Computed values

* MoSi2-type Zr2Pd [I4/mmm]: RPBE + Boltzmann transport with electron-phonon scattering (remark: the same calculation in r2SCAN missed its lab check on Hall coefficients for a constant mean free path) ordinary low-field Hall coefficient RH for B ∥ a at 295 K (negative for electrons) 2.82 ×10⁻¹⁰ m³/C, normal Hall coefficient at 295 K in a weak magnetic field parallel to c (negative for n-type conduction) -3.59 ×10⁻¹⁰ m³/C, direction-averaged ordinary low-field Hall coefficient RH at 295 K (negative for electrons) 0.686 ×10⁻¹⁰ m³/C, μ_Hall (295 K, e-ph scattering only, from direction-averaged quantities) 3.1 cm2/V·s
* SnBa [Cmcm, orthorhombic], DFT-r2SCAN optimised structure, c0 < a0 < b0: r2SCAN+SOC + Boltzmann transport with a constant mean free path (remark: the same calculation in r2SCAN missed its lab check; the mean Hall coefficient's sign depends on the scattering that is assumed; so anisotropic that a polycrystal's value can lie far from the mean) ordinary low-field Hall coefficient RH for B ∥ a at 295 K (negative for electrons) -53.0 ×10⁻¹⁰ m³/C, 295 K ordinary Hall coeff. (low field, B along b, − for electrons, + for holes) 35.9 ×10⁻¹⁰ m³/C, normal Hall coefficient at 295 K in a weak magnetic field parallel to c (negative for n-type conduction) -48.8 ×10⁻¹⁰ m³/C, direction-averaged ordinary low-field Hall coefficient RH at 295 K (negative for electrons) -22.0 ×10⁻¹⁰ m³/C